First-principles data

ZrGeSb (P4/nmm, No. 129), (101) slab, 6.9 Å slab | GGA-PBEsol | average distance from each atom to its closest neighbor 2.772 Å | separation of the film's two opposite outermost atomic planes 5.831 Å | minimum interatomic distance 2.591 Å
C49 hafnium disilicide, neutral O<sub>i</sub> defect, 30-atom supercell | GGA-PBEsol | DOS near E<sub>F</sub> (about ±0.4 eV) 0.252 states/eV per atom
B1 lanthanum monoselenide, (001) slab, 18.3 Å slab | GGA-PBE | average distance from each atom to its closest neighbor 2.996 Å | separation of the film's two opposite outermost atomic planes 15.62 Å | minimum interatomic distance 2.905 Å
HfTiO4, (100) film, about 8 Å thick | r²SCAN | VBM depth below vacuum 7.15 eV
rhombohedral aluminum carbide, neutral V<sub>C</sub> defect (6-fold site), biaxially strained by +1.5% in the (0001) plane, supercell of 49 atoms, aluminum-rich | GGA-PBEsol | defect formation enthalpy ΔH<sub>f</sub> 2.45 eV
Fe<sub>2</sub>As (diiron arsenide) (P4/nmm, No. 129), (001) slab, 11.6 Å slab | r²SCAN | net magnetization 1.68 μB per atom
W2MoS5Te (Cm) | GGA-PBE (remark: doubtful: it includes the strain energy of another functional's geometry) | heat of formation -0.73 eV per atom
In<sub>4</sub>AlSb<sub>5</sub> (Cm, No. 8) | r²SCAN | a-axis lattice constant 15.18 Å | b-axis lattice constant 4.589 Å | c lattice constant 11.21 Å | mass density 5.357 g/cc | average distance from each atom to its closest neighbor 2.772 Å | conventional unit cell angle β 119.6 deg
Ti2CoNiSi2 (Pmn21) | GGA-PBE | heat of formation -0.82 eV per atom
1T-HfSe2 (P-3m1), sheet, 1 layer | PET-OMat-S+D3(BJ) (machine-learned potential) | heat of formation -1.24 eV per atom
Si<sub>7</sub>Ge (P-43m, No. 215) | GGA-PBEsol | mass density 2.746 g/cc | average distance from each atom to its closest neighbor 2.361 Å | a-axis lattice constant 5.460 Å | average nearest-neighbor distance around Ge (CN = 4) 2.388 Å | average nearest-neighbor distance around Si (CN = 4) 2.361 Å
HfTiSiGe (P1, No. 1), neutral Ti<sub>Ge</sub> defect (next to 4 Hf, 2 Si and 3 Ti), pure-element reservoirs, 32-atom supercell | GGA-PBEsol | defect formation enthalpy ΔH<sub>f</sub> 2.43 eV